Relaxed structures from a DFT study of interstitial O near the interface of HfO2 on Si(001)

They can include metastable forms and reference structures, such as a clean host or a free molecule. Learned potentials proposed many of the starting structures, and made any amorphous part.

A periodic cell (H4Hf39O91Si104, charge -2), relaxed in r2SCAN:
238
Lattice="10.8885 0 0 0 10.8885 0 -0.3885 -0.5417 31.6355" pbc="T T T"
O 1.325 9.333 0.121
O 1.21 4.138 0.232
Si 7.632 8.344 0.356
Si 0.165 10.47 0.396
Si 5.348 10.677 0.413
Si 2.42 3.06 0.531
Si 0.004 5.18 0.646
Si 7.443 3.167 0.701
Si 5.826 4.959 0.714
Si 2.393 8.209 0.663
Si 1.248 1.3 1.668
Si 9.324 9.444 1.657
Si 6.535 1.322 1.804
Si 9.312 4.011 1.892
Si 3.98 4.089 1.926
Si 6.7 6.773 1.886
Si 3.925 9.479 1.868
Si 1.167 6.73 1.957
Si 8.013 -0.043 3.061
Si 10.734 2.596 3.126
Si 2.562 0.003 3.172
Si 5.278 8.099 3.213
Si 10.642 8.131 3.174
Si 5.241 2.652 3.281
Si 2.609 5.436 3.279
Si 8.056 5.438 3.281
Si 9.361 1.272 4.491
Si 1.204 4.004 4.528
Si 1.156 9.513 4.505
Si 6.668 9.502 4.484
Si 3.891 1.306 4.623
Si 6.613 4.083 4.602
Si 3.956 6.766 4.642
Si 9.395 6.782 4.622
Si 5.298 -0.072 5.911
Si 10.706 -0.034 5.906
Si 7.999 2.635 5.853
Si 10.756 5.377 5.928
Si 2.525 8.14 5.883
Si 8.01 8.174 5.873
Si 2.56 2.702 5.959
Si 5.397 5.528 6.052
Si 9.409 3.92 7.217
Si 1.194 1.314 7.272
Si 6.65 1.303 7.285
Si 3.959 4.085 7.281
Si 1.232 6.751 7.293
Si 3.889 9.478 7.258
Si 9.376 9.488 7.284
Si 6.903 6.941 7.548
Si 2.553 -0.043 8.613
Si 5.253 2.649 8.643
Si 8.022 5.153 8.585
Si 5.196 8.132 8.65
Si 10.769 8.126 8.633
Si 7.99 -0.063 8.668
Si 10.752 2.655 8.65
Si 2.563 5.382 8.678
O 7.972 7.789 8.671
Si 9.074 6.915 9.747
Si 3.857 1.319 10.005
Si 9.358 1.326 10.003
Si 6.638 3.975 10.002
Si 1.131 4.079 10.05
Si 3.912 6.759 10.04
Si 1.236 9.475 9.989
Si 6.569 9.478 10.034
Si -0.133 -0.038 11.329
Si 10.614 5.533 11.298
Si 5.212 -0.021 11.379
Si 2.514 2.69 11.377
Si 8.033 2.711 11.38
Si 5.315 5.381 11.365
Si 2.557 8.123 11.394
Si 7.908 8.095 11.421
Si 9.357 9.478 12.608
Si 6.58 1.405 12.651
Si 3.935 4.024 12.719
Si 1.211 6.72 12.707
Si 1.188 1.313 12.784
Si 9.401 4.091 12.754
Si 6.612 6.71 12.832
Si 3.883 9.479 12.793
Si 7.994 0.03 13.829
Si 10.703 8.127 13.959
Si 5.273 2.692 14.139
Si 2.65 5.412 14.096
Si 2.538 -0.04 14.194
Si -0.131 2.729 14.153
Si 8.004 5.347 14.2
Si 5.207 8.067 14.158
Si 6.688 9.57 15.161
Si 9.243 1.325 15.309
Si 9.472 6.751 15.409
Si 1.121 9.408 15.439
Si 1.321 4.079 15.519
Si 3.964 1.294 15.574
Si 6.597 4.016 15.616
Si 3.917 6.712 15.662
Si 8.127 8.327 16.436
Si 10.329 10.599 16.554
Si 0.339 5.854 16.714
Si 1.976 7.607 16.677
Si 5.564 -0.027 16.751
Si 7.681 2.286 16.795
Si 2.924 2.961 16.902
Si 5.152 5.198 17.117
O 9.182 9.483 17.218
O 6.644 1.092 17.353
O 7.009 7.632 17.358
O 4.046 4.006 17.622
O 10.591 0.426 18.029
H 8.368 2.834 17.993
O 5.019 9.88 17.983
H 2.137 8.028 18.09
O -0.018 5.411 18.237
O 2.369 2.335 18.321
O 5.747 5.75 18.555
Hf 5.979 8.001 19.023
Hf 9.224 10.234 19.302
O 7.71 8.992 19.422
Hf 0.988 1.398 19.452
O 1.677 10.3 19.55
O 3.912 7.894 19.588
Hf 3.683 10.002 19.701
O 10.573 2.843 19.794
O 8.084 0.903 19.894
O 4.321 1.069 19.938
O 8.58 6.16 19.86
O 5.964 3.017 20.043
Hf 10.116 4.865 19.969
Hf 3.924 3.178 20.162
O 10.111 8.753 20.311
Hf 6.824 4.968 20.435
O 2.476 4.571 20.48
O 8.497 3.781 20.649
O 5.484 9.746 20.64
O 10.486 0.383 20.788
Hf 6.242 0.92 20.774
O 6.515 7.139 20.752
O 4.811 5.074 21.048
O 2.075 1.975 21.07
Hf 3.341 6.629 21.136
Hf 8.379 7.857 21.175
Hf 9.212 2.019 21.379
O 0.349 5.287 21.548
Hf 0.861 9.593 21.478
O 1.521 7.657 21.577
O 2.953 10.079 21.64
O 7.627 9.906 21.896
O 7.316 1.954 22.19
O 4.028 2.905 22.222
Hf 1.673 3.818 22.28
O 4.422 7.678 22.336
O 9.145 6.362 22.426
O 6.901 4.954 22.493
O 5.247 0.499 22.648
O -0.222 2.839 22.562
Hf 3.203 0.888 22.732
Hf 5.702 9.129 22.753
O 3.035 5.449 22.934
O 10.193 8.75 22.862
Hf 0.169 6.777 23.002
Hf 5.013 4.542 23.21
O 1.076 -0.229 23.263
O 7.418 7.972 23.25
O 9.227 0.782 23.407
O 2.046 2.274 23.685
Hf 8.626 9.767 23.719
Hf 7.843 6.015 24.02
Hf 0.214 1.498 24.09
Hf 6.795 1.5 24.102
O 0.872 5.057 24.067
O 1.651 7.748 24.34
O 5.964 3.248 24.388
O 6.678 10.369 24.427
O 3.315 -0.226 24.49
O 5.738 6.001 24.515
O 9.949 6.67 24.845
O 4.974 8.607 24.756
Hf 2.627 6.012 24.957
O 3.673 4.262 25.096
O 8.559 4.43 25.224
Hf 1.667 9.597 25.263
O 0.264 2.881 25.541
O 5.153 1.345 25.619
O 8.856 9.63 25.711
O 0.739 0.423 25.794
O 8.004 1.528 25.773
Hf 10.535 4.827 25.779
O 7.668 7.058 25.84
Hf 4.783 10.287 25.904
Hf 5.692 7.272 26.095
Hf 4.407 3.015 26.407
O 3.681 6.855 26.485
O 1.431 5.692 26.56
Hf 9.427 7.79 26.575
O 0.353 8.738 26.707
O 3.053 9.515 26.784
Hf 7.829 3.292 26.871
O 5.974 4.19 26.894
O 6.23 9.203 27.055
Hf 8.021 -0.134 27.328
O 2.534 2.704 27.342
Hf 0.501 1.844 27.362
O 9.806 3.404 27.364
O 9.91 6.014 27.518
O 9.832 0.52 27.861
O 4.513 0.319 27.955
O 7.118 1.698 28.038
Hf 2.398 6.701 28.142
O 6.135 6.734 28.103
O 8.923 8.919 28.217
O 1.45 0.241 28.547
O 3.716 5.282 28.655
Hf -0.059 9.742 28.699
O 4.763 2.949 28.759
O 7.854 4.328 28.75
Hf 3.128 9.952 28.828
Hf 5.888 4.894 28.891
Hf 10.139 4.651 29.031
O 1.632 8.486 28.989
O 0.563 2.993 29.089
O 6.937 -0.457 29.196
Hf 2.539 3.628 29.162
O 1.246 5.389 29.183
O 4.318 8.372 29.173
Hf 6.319 8.472 29.192
Hf 5.656 1.167 29.3
O 7.464 7.324 30.452
O 10.223 10.265 30.511
O 4.405 -0.094 30.606
O 2.806 2.417 30.728
H 7.232 2.294 30.841
O 5.356 4.865 30.788
O 9.804 5.14 30.908
H 2.661 7.006 31.131
O 6.061 8.974 31.523

A periodic cell (H4Hf39O91Si104, charge -2), relaxed in r2SCAN:
238
Lattice="10.8885 0 0 0 10.8885 0 -0.3885 -0.5417 31.6355" pbc="T T T"
O 1.349 9.28 0.123
O 1.236 4.12 0.248
Si 7.675 8.358 0.36
Si 0.195 10.423 0.385
Si 5.383 10.682 0.424
Si 2.442 3.033 0.523
Si 7.473 3.142 0.728
Si 5.867 4.938 0.709
Si 0.017 5.149 0.65
Si 2.422 8.173 0.683
Si 1.276 1.251 1.637
Si 9.355 9.446 1.692
Si 6.566 1.3 1.843
Si 9.34 3.982 1.917
Si 4.019 4.061 1.905
Si 6.762 6.758 1.86
Si 3.956 9.464 1.871
Si 1.172 6.707 1.971
Si 8.047 -0.05 3.118
Si 10.75 2.51 3.088
Si 2.575 -0.022 3.172
Si 2.633 5.395 3.247
Si 5.353 8.088 3.181
Si 10.656 8.115 3.201
Si 5.251 2.625 3.284
Si 8.1 5.45 3.291
Si 1.243 3.894 4.436
Si 1.183 9.484 4.536
Si 6.706 9.472 4.535
Si 3.907 1.269 4.629
Si 9.393 1.264 4.558
Si 6.674 4.039 4.571
Si 4.008 6.754 4.564
Si 9.436 6.768 4.679
Si -0.06 5.248 5.807
Si 2.638 8.121 5.839
Si 5.315 -0.077 5.931
Si 2.555 2.648 5.949
Si 8.046 2.675 5.92
Si 10.719 -0.07 5.963
Si 5.317 5.391 5.956
Si 8.03 8.144 5.981
Si 1.439 6.524 7.064
Si 1.174 1.32 7.311
Si 6.625 1.353 7.29
Si 3.942 4.016 7.305
Si 9.409 4.056 7.278
Si 6.651 6.788 7.315
Si 3.918 9.475 7.289
Si 9.251 9.608 7.38
O 0.301 7.396 7.813
Si 2.546 -0.038 8.637
Si 8.046 5.449 8.636
Si 7.914 0.049 8.732
Si 5.284 2.682 8.681
Si 10.719 2.695 8.671
Si 2.623 5.359 8.7
Si 5.263 8.126 8.668
Si 10.471 8.346 8.91
Si 3.867 1.324 10.029
Si 6.668 4.107 9.99
Si 9.344 1.381 10.059
Si 1.173 4.064 10.054
Si 3.926 6.781 10.063
Si 6.566 9.514 10.069
Si 1.197 9.575 10.086
Si 9.252 6.788 10.165
Si 5.191 -0.015 11.412
Si 10.729 0.051 11.406
Si 2.522 2.685 11.413
Si 8.002 2.784 11.377
Si 5.304 5.414 11.397
Si 10.719 5.44 11.43
Si 2.543 8.152 11.388
Si 7.861 8.124 11.459
Si 6.56 1.449 12.646
Si 9.335 9.517 12.634
Si 3.933 4.037 12.738
Si 1.18 1.357 12.849
Si 9.361 4.088 12.823
Si 1.25 6.766 12.767
Si 3.856 9.496 12.821
Si 6.579 6.734 12.878
Si 7.967 0.076 13.81
Si 10.683 8.151 13.952
Si 5.256 2.699 14.139
Si 2.651 5.419 14.098
Si 2.517 -0.015 14.21
Si -0.135 2.755 14.205
Si 7.987 5.39 14.225
Si 5.184 8.094 14.181
Si 6.661 9.626 15.151
Si 9.207 1.346 15.312
Si 9.469 6.784 15.418
Si 1.092 9.434 15.431
Si 1.317 4.123 15.539
Si 3.949 1.31 15.582
Si 6.579 4.032 15.609
Si 3.902 6.72 15.668
Si 8.107 8.366 16.395
Si 10.306 -0.266 16.524
Si 1.965 7.635 16.647
Si 5.547 0.002 16.744
Si 0.337 5.897 16.707
Si 7.653 2.306 16.786
Si 2.912 2.983 16.894
Si 5.142 5.208 17.098
O 9.163 9.508 17.198
O 6.993 7.662 17.322
O 6.61 1.126 17.364
O 4.046 4.013 17.622
O 10.589 0.437 18.007
H 8.354 2.861 17.974
H 2.17 8.096 18.042
O 5.007 9.892 17.971
O -0.034 5.423 18.221
O 2.364 2.354 18.32
O 5.75 5.765 18.532
Hf 5.975 8.009 18.996
Hf 9.22 10.234 19.275
Hf 0.979 1.397 19.43
O 7.705 8.993 19.408
O 1.667 10.303 19.539
O 3.907 7.895 19.576
Hf 3.672 9.999 19.68
O 10.567 2.845 19.784
O 8.57 6.164 19.848
O 8.076 0.899 19.877
O 4.303 1.07 19.933
Hf 10.107 4.867 19.946
O 5.951 3.018 20.025
Hf 3.909 3.179 20.127
O 10.105 8.754 20.291
Hf 6.813 4.974 20.408
O 2.465 4.572 20.467
O 8.484 3.782 20.623
O 5.474 9.751 20.626
Hf 6.231 0.927 20.75
O 6.506 7.146 20.735
O 10.477 0.384 20.772
O 4.801 5.076 21.025
O 2.062 1.974 21.057
Hf 3.333 6.628 21.115
Hf 8.371 7.857 21.154
Hf 9.204 2.022 21.353
O 0.337 5.281 21.535
Hf 0.85 9.591 21.459
O 1.51 7.654 21.565
O 2.942 10.079 21.626
O 7.614 9.901 21.887
O 7.309 1.957 22.167
O 4.017 2.906 22.201
Hf 1.663 3.811 22.26
O 4.41 7.676 22.323
O 9.133 6.358 22.413
O 6.888 4.958 22.471
O 5.244 0.503 22.635
O -0.233 2.831 22.552
Hf 3.201 0.891 22.706
Hf 5.692 9.124 22.729
O 10.177 8.742 22.842
O 3.029 5.444 22.919
Hf 0.158 6.771 22.983
Hf 5.006 4.534 23.186
O 7.404 7.966 23.241
O 1.06 -0.247 23.259
O 9.209 0.778 23.399
O 2.037 2.262 23.669
Hf 8.616 9.759 23.703
Hf 7.827 6.012 24
Hf 0.205 1.487 24.073
Hf 6.791 1.495 24.074
O 0.864 5.05 24.052
O 1.642 7.739 24.332
O 5.969 3.245 24.366
O 6.663 10.365 24.42
O 3.31 -0.234 24.472
O 5.721 5.993 24.503
O 4.965 8.594 24.745
O 9.939 6.662 24.831
Hf 2.62 6 24.934
O 3.661 4.246 25.081
O 8.548 4.422 25.204
Hf 1.667 9.593 25.241
O 0.252 2.867 25.529
O 5.143 1.346 25.599
O 8.853 9.62 25.695
O 0.733 0.411 25.785
O 7.994 1.52 25.76
Hf 10.521 4.814 25.758
O 7.654 7.044 25.831
Hf 4.79 10.283 25.879
Hf 5.679 7.262 26.084
Hf 4.39 3.004 26.395
O 1.418 5.668 26.538
O 3.667 6.834 26.48
Hf 9.414 7.777 26.557
O 0.349 8.721 26.705
Hf 7.812 3.287 26.845
O 3.06 9.502 26.769
O 5.956 4.187 26.878
O 6.233 9.203 27.04
Hf 8.014 -0.134 27.305
Hf 0.489 1.83 27.349
O 2.517 2.696 27.334
O 9.789 3.388 27.351
O 9.9 6.001 27.505
O 4.509 0.322 27.94
O 9.828 0.502 27.855
O 7.114 1.703 28.024
Hf 2.355 6.669 28.113
O 6.125 6.733 28.102
O 8.906 8.904 28.202
O 1.446 0.223 28.539
O 4.748 2.949 28.746
O 7.841 4.328 28.734
O 3.692 5.282 28.671
Hf -0.058 9.721 28.671
Hf 3.136 9.932 28.798
Hf 5.87 4.888 28.872
Hf 10.106 4.63 29.017
O 1.65 8.461 28.973
O 0.542 2.975 29.084
O 6.946 -0.446 29.18
Hf 2.518 3.614 29.152
O 1.216 5.368 29.171
O 4.376 8.426 29.218
Hf 6.368 8.477 29.179
Hf 5.647 1.166 29.283
O 7.524 7.353 30.456
O 10.235 10.198 30.504
O 4.452 -0.055 30.637
O 2.804 2.399 30.711
O 5.393 4.843 30.785
H 7.286 2.25 30.879
O 9.805 5.091 30.915
H 2.689 6.949 31.163
O 6.104 8.986 31.542

A periodic cell (H4Hf39O91Si104), relaxed in r2SCAN:
238
Lattice="10.8885 0 0 0 10.8885 0 -0.3885 -0.5417 31.6355" pbc="T T T"
O 1.289 9.254 0.114
O 1.154 4.108 0.269
Si 7.61 8.354 0.376
Si 0.15 10.41 0.365
Si 5.335 10.689 0.418
Si 2.382 3.048 0.524
Si 10.843 5.163 0.643
Si 7.389 3.158 0.709
Si 5.775 4.953 0.702
Si 2.378 8.169 0.678
Si 1.227 1.238 1.608
Si 9.308 9.445 1.68
Si 6.503 1.315 1.836
Si 9.259 3.987 1.883
Si 3.931 4.091 1.927
Si 6.644 6.767 1.875
Si 3.9 9.477 1.87
Si 1.118 6.713 1.967
Si 10.667 2.48 3.022
Si 7.979 10.827 3.092
Si 2.531 0.001 3.169
Si 5.239 8.089 3.228
Si 10.617 8.131 3.196
Si 5.181 2.642 3.272
Si 2.531 5.405 3.288
Si 8.002 5.437 3.26
Si 1.111 3.859 4.381
Si 9.318 1.262 4.517
Si 1.143 9.516 4.525
Si 6.635 9.486 4.524
Si 3.847 1.313 4.637
Si 6.586 4.047 4.564
Si 3.865 6.786 4.642
Si 9.329 6.787 4.611
Si 10.554 5.135 5.702
Si 5.29 -0.036 5.914
Si 10.687 -0.036 5.919
Si 7.933 2.627 5.877
Si 2.482 2.712 5.941
Si 7.978 8.157 5.947
Si 2.571 8.254 5.943
Si 5.252 5.416 5.957
O 0.845 5.724 6.655
Si 9.258 3.968 7.238
Si 1.152 1.336 7.287
Si 6.613 1.315 7.293
Si 3.867 4.087 7.323
Si 6.623 6.796 7.294
Si 3.949 9.549 7.3
Si 9.35 9.505 7.314
Si 1.442 6.961 7.528
Si 2.558 0.007 8.63
Si 5.265 2.708 8.648
Si 10.718 2.737 8.628
Si 8.015 5.431 8.603
Si 8.006 -0.005 8.677
Si 5.285 8.163 8.665
Si 10.718 8.185 8.71
Si 2.696 5.491 8.836
Si 3.894 1.348 10.02
Si 9.392 1.378 10.015
Si 1.197 4.089 10.031
Si 6.669 4.094 9.979
Si 9.367 6.759 10.022
Si 1.238 9.542 10.025
Si 6.631 9.517 10.036
Si 4.051 6.827 10.155
Si 8.035 2.765 11.348
Si -0.107 0.031 11.363
Si 5.24 -0.013 11.388
Si 2.551 2.709 11.4
Si 5.382 5.409 11.447
Si 10.736 5.43 11.417
Si 7.969 8.1 11.37
Si 2.59 8.182 11.402
Si 6.597 1.448 12.634
Si 9.377 9.514 12.593
Si 3.954 4.055 12.742
Si 1.258 6.791 12.74
Si 1.215 1.359 12.816
Si 9.38 4.078 12.805
Si 3.905 9.517 12.817
Si 6.679 6.752 12.857
Si 8.004 0.063 13.814
Si 10.708 8.169 13.973
Si 5.288 2.713 14.147
Si 2.664 5.436 14.113
Si 2.562 0 14.214
Si -0.111 2.753 14.188
Si 8.036 5.385 14.243
Si 5.242 8.105 14.161
Si 6.704 9.615 15.165
Si 9.254 1.337 15.31
Si 9.502 6.785 15.439
Si 1.14 9.441 15.443
Si 1.329 4.116 15.536
Si 3.983 1.325 15.585
Si 6.614 4.037 15.623
Si 3.944 6.746 15.655
Si 8.13 8.356 16.445
Si 10.341 -0.27 16.565
Si 0.369 5.892 16.744
Si 2.01 7.647 16.677
Si 5.571 0 16.764
Si 7.698 2.305 16.804
Si 2.928 2.982 16.908
Si 5.161 5.219 17.117
O 9.194 9.502 17.208
O 6.653 1.121 17.348
O 6.988 7.662 17.33
O 4.046 4.038 17.588
O 10.596 0.447 18.027
H 8.402 2.851 17.991
O 5.016 9.9 17.968
H 2.19 8.09 18.077
O 2.368 2.341 18.305
O 0.013 5.439 18.252
O 5.752 5.771 18.543
Hf 5.984 8.01 19.04
Hf 9.235 10.243 19.311
O 7.726 8.992 19.406
Hf 1 1.409 19.467
O 1.677 10.305 19.54
O 3.917 7.895 19.579
Hf 3.681 10.005 19.705
O 10.579 2.851 19.788
O 8.581 6.159 19.842
O 8.09 0.91 19.885
O 4.332 1.069 19.932
O 5.979 3.022 20.028
Hf 10.119 4.87 19.98
Hf 3.944 3.177 20.198
O 10.124 8.753 20.3
Hf 6.835 4.966 20.444
O 2.485 4.564 20.485
O 5.496 9.735 20.621
O 8.508 3.785 20.661
O 10.492 0.388 20.787
Hf 6.25 0.908 20.771
O 6.526 7.141 20.754
O 4.82 5.069 21.05
O 2.089 1.974 21.075
Hf 3.341 6.624 21.136
Hf 8.394 7.86 21.173
Hf 9.213 2.019 21.385
O 0.357 5.286 21.549
Hf 0.864 9.587 21.475
O 1.526 7.654 21.576
O 2.956 10.076 21.634
O 7.636 9.904 21.883
O 7.313 1.95 22.184
O 4.052 2.889 22.236
Hf 1.672 3.816 22.287
O 4.424 7.676 22.328
O 9.146 6.354 22.411
O 6.906 4.949 22.494
O 5.251 0.478 22.642
O -0.217 2.835 22.561
Hf 3.207 0.877 22.741
Hf 5.709 9.118 22.748
O 10.189 8.743 22.847
O 3.041 5.443 22.932
Hf 0.168 6.774 23
Hf 5.022 4.536 23.22
O 7.427 7.972 23.247
O 1.077 -0.24 23.262
O 9.228 0.783 23.399
O 2.049 2.266 23.686
Hf 8.629 9.767 23.716
Hf 7.844 6.015 24.014
Hf 0.217 1.488 24.089
Hf 6.791 1.496 24.095
O 0.871 5.048 24.062
O 1.643 7.738 24.341
O 5.989 3.254 24.402
O 6.683 10.362 24.426
O 3.309 -0.243 24.489
O 5.735 6 24.509
O 4.976 8.6 24.748
O 9.94 6.661 24.835
Hf 2.624 6 24.949
O 3.672 4.25 25.09
O 8.553 4.425 25.214
Hf 1.666 9.586 25.26
O 0.258 2.867 25.542
O 5.137 1.341 25.593
O 8.87 9.622 25.705
O 0.733 0.407 25.796
O 8.001 1.518 25.767
Hf 10.524 4.81 25.767
O 7.658 7.048 25.839
Hf 4.789 10.28 25.893
Hf 5.682 7.263 26.091
Hf 4.39 3 26.404
O 1.419 5.669 26.548
O 3.668 6.846 26.483
Hf 9.414 7.775 26.567
O 0.354 8.713 26.724
Hf 7.808 3.29 26.85
O 3.059 9.497 26.781
O 5.949 4.189 26.896
O 6.235 9.202 27.047
Hf 8.016 -0.135 27.313
O 2.517 2.695 27.338
Hf 0.488 1.831 27.362
O 9.784 3.388 27.359
O 9.902 5.998 27.51
O 4.505 0.323 27.938
O 9.827 0.5 27.862
O 7.105 1.7 28.022
Hf 2.35 6.676 28.117
O 6.126 6.732 28.103
O 8.901 8.899 28.209
O 1.442 0.225 28.553
O 7.833 4.325 28.745
O 3.689 5.287 28.655
Hf -0.059 9.719 28.672
O 4.74 2.948 28.761
Hf 3.13 9.937 28.807
Hf 5.867 4.891 28.877
Hf 10.107 4.633 29.019
O 1.65 8.467 28.993
O 0.544 2.983 29.09
Hf 2.522 3.625 29.149
O 6.938 -0.448 29.194
O 1.217 5.374 29.185
O 4.375 8.429 29.227
Hf 6.359 8.475 29.172
Hf 5.645 1.165 29.279
O 7.462 7.331 30.485
O 10.194 10.205 30.496
O 4.412 -0.049 30.637
O 2.78 2.434 30.738
O 5.32 4.853 30.784
H 7.205 2.27 30.863
O 9.768 5.122 30.909
H 2.673 6.941 31.18
O 6.071 9.003 31.575

A periodic cell (H4Hf39O91Si104), relaxed in r2SCAN:
238
Lattice="10.8885 0 0 0 10.8885 0 -0.3885 -0.5417 31.6355" pbc="T T T"
O 1.353 9.282 0.128
O 1.233 4.113 0.258
Si 7.683 8.359 0.354
Si 0.197 10.423 0.377
Si 5.395 10.688 0.419
Si 2.445 3.031 0.51
Si 0.019 5.149 0.641
Si 7.486 3.144 0.715
Si 5.873 4.938 0.701
Si 2.43 8.17 0.662
Si 1.28 1.25 1.627
Si 9.361 9.448 1.686
Si 6.578 1.306 1.835
Si 9.344 3.984 1.91
Si 4.022 4.06 1.894
Si 6.766 6.758 1.855
Si 3.963 9.461 1.855
Si 1.181 6.707 1.955
Si 8.05 -0.051 3.109
Si 10.758 2.513 3.075
Si 2.58 -0.028 3.158
Si 2.636 5.393 3.235
Si 5.356 8.091 3.174
Si 10.665 8.115 3.185
Si 5.258 2.627 3.271
Si 8.104 5.447 3.284
Si 1.248 3.892 4.42
Si 9.396 1.27 4.535
Si 4.005 6.76 4.549
Si 1.184 9.482 4.516
Si 6.708 9.473 4.521
Si 3.914 1.268 4.605
Si 6.676 4.038 4.556
Si 9.445 6.77 4.658
Si -0.057 5.248 5.789
Si 2.628 8.126 5.83
Si 5.321 -0.077 5.913
Si 10.725 -0.067 5.936
Si 2.562 2.646 5.925
Si 8.046 2.676 5.903
Si 5.321 5.391 5.934
Si 8.035 8.144 5.959
Si 1.432 6.523 7.052
Si 1.177 1.325 7.283
Si 6.629 1.35 7.275
Si 3.955 4.006 7.278
Si 9.408 4.059 7.256
Si 6.65 6.791 7.289
Si 3.918 9.48 7.267
Si 9.262 9.606 7.346
O 0.302 7.325 7.886
Si 2.546 -0.031 8.617
Si 10.721 2.7 8.643
Si 8.041 5.452 8.617
Si 5.265 8.135 8.643
Si 7.925 0.044 8.706
Si 5.289 2.682 8.66
Si 2.64 5.349 8.662
Si 10.46 8.354 8.894
Si 3.866 1.339 10.007
Si 9.349 1.388 10.028
Si 1.167 4.072 10.019
Si 6.661 4.109 9.97
Si 3.926 6.79 10.027
Si 6.564 9.517 10.04
Si 9.236 6.804 10.145
Si 1.19 9.581 10.059
Si 5.192 -0.011 11.395
Si 10.729 0.055 11.393
Si 2.516 2.704 11.396
Si 8.004 2.784 11.358
Si 5.292 5.42 11.381
Si 10.704 5.445 11.408
Si 2.54 8.163 11.366
Si 7.848 8.131 11.454
Si 6.564 1.451 12.63
Si 9.327 9.525 12.616
Si 3.92 4.054 12.728
Si 1.225 6.791 12.737
Si 1.172 1.375 12.83
Si 9.351 4.092 12.805
Si 3.852 9.501 12.8
Si 6.557 6.747 12.866
Si 7.964 0.08 13.833
Si 10.67 8.168 13.97
Si 5.253 2.716 14.139
Si 2.632 5.437 14.107
Si 2.517 -0.007 14.204
Si -0.15 2.768 14.2
Si 7.974 5.394 14.223
Si 5.168 8.111 14.185
Si 6.658 9.619 15.164
Si 9.216 1.356 15.326
Si 9.449 6.788 15.426
Si 1.097 9.442 15.442
Si 1.297 4.124 15.537
Si 3.945 1.324 15.572
Si 6.573 4.041 15.619
Si 3.886 6.748 15.675
Si 8.09 8.364 16.439
Si 10.303 -0.264 16.564
Si 0.316 5.892 16.736
Si 1.949 7.648 16.689
Si 5.534 0.006 16.762
Si 7.656 2.318 16.814
Si 2.896 2.981 16.902
Si 5.124 5.221 17.118
O 9.155 9.509 17.203
O 6.612 1.129 17.35
O 6.953 7.663 17.327
O 4.018 4.03 17.589
O 10.572 0.441 18.029
H 8.348 2.868 18.005
O 4.983 9.904 17.966
H 2.123 8.083 18.092
O -0.032 5.426 18.243
O 2.339 2.333 18.297
O 5.723 5.769 18.543
Hf 5.962 8.009 19.042
Hf 9.214 10.238 19.312
O 7.708 8.985 19.403
Hf 0.98 1.405 19.466
O 1.658 10.302 19.54
O 3.895 7.895 19.576
Hf 3.662 10.005 19.703
O 10.56 2.847 19.789
O 8.559 6.154 19.841
O 8.072 0.908 19.883
O 4.313 1.068 19.932
O 5.962 3.019 20.026
Hf 10.097 4.865 19.981
Hf 3.926 3.176 20.196
O 10.107 8.748 20.298
Hf 6.817 4.963 20.442
O 2.47 4.564 20.481
O 5.48 9.734 20.616
O 8.489 3.781 20.663
O 10.473 0.383 20.788
Hf 6.232 0.909 20.768
O 6.506 7.139 20.754
O 4.805 5.066 21.05
O 2.073 1.974 21.071
Hf 3.326 6.622 21.134
Hf 8.377 7.855 21.17
Hf 9.198 2.015 21.386
O 0.344 5.283 21.547
Hf 0.848 9.584 21.475
O 1.512 7.651 21.573
O 2.939 10.075 21.633
O 7.625 9.897 21.877
O 7.296 1.949 22.182
O 4.037 2.887 22.233
Hf 1.658 3.814 22.285
O 4.408 7.677 22.327
O 9.135 6.351 22.408
O 6.893 4.946 22.492
O 5.238 0.474 22.64
O -0.231 2.833 22.561
Hf 3.194 0.874 22.74
Hf 5.697 9.115 22.744
O 10.179 8.74 22.844
O 3.03 5.443 22.929
Hf 0.158 6.772 22.997
Hf 5.009 4.535 23.218
O 7.416 7.968 23.244
O 1.066 -0.243 23.264
O 9.214 0.78 23.393
O 2.035 2.263 23.682
Hf 8.619 9.763 23.712
Hf 7.835 6.012 24.012
Hf 0.204 1.485 24.088
Hf 6.785 1.493 24.094
O 0.864 5.048 24.058
O 1.637 7.739 24.339
O 5.97 3.248 24.402
O 6.677 10.361 24.422
O 3.303 -0.242 24.49
O 5.727 6 24.508
O 4.97 8.597 24.747
O 9.935 6.661 24.833
Hf 2.619 6.003 24.945
O 3.664 4.251 25.084
O 8.551 4.422 25.207
Hf 1.662 9.586 25.26
O 0.254 2.866 25.538
O 5.141 1.336 25.596
O 8.87 9.623 25.699
O 0.728 0.405 25.794
O 8.002 1.521 25.76
Hf 10.521 4.81 25.764
O 7.655 7.046 25.837
Hf 4.788 10.277 25.892
Hf 5.679 7.262 26.091
Hf 4.398 3.004 26.393
O 1.416 5.666 26.543
O 3.666 6.838 26.485
Hf 9.411 7.775 26.565
O 0.354 8.71 26.725
Hf 7.811 3.293 26.847
O 3.06 9.493 26.782
O 5.955 4.198 26.883
O 6.239 9.205 27.042
Hf 8.02 -0.127 27.306
O 2.52 2.699 27.331
Hf 0.492 1.831 27.358
O 9.787 3.387 27.356
O 9.9 5.998 27.507
O 4.505 0.324 27.94
O 9.83 0.502 27.863
O 7.108 1.707 28.016
Hf 2.344 6.67 28.116
O 6.127 6.739 28.104
O 8.9 8.904 28.206
O 1.446 0.222 28.546
O 4.747 2.956 28.744
O 7.839 4.33 28.738
O 3.689 5.293 28.677
Hf -0.056 9.72 28.671
Hf 3.137 9.93 28.804
Hf 5.87 4.894 28.868
Hf 10.105 4.63 29.017
O 1.657 8.463 28.99
O 0.546 2.978 29.088
Hf 2.523 3.62 29.144
O 6.949 -0.436 29.183
O 1.212 5.37 29.177
O 4.401 8.451 29.242
Hf 6.387 8.484 29.169
Hf 5.645 1.171 29.274
O 7.532 7.353 30.458
O 10.227 10.199 30.506
O 4.46 -0.035 30.652
O 2.811 2.401 30.707
O 5.387 4.844 30.786
H 7.313 2.259 30.873
O 9.798 5.093 30.919
H 2.698 6.946 31.147
O 6.122 8.995 31.564
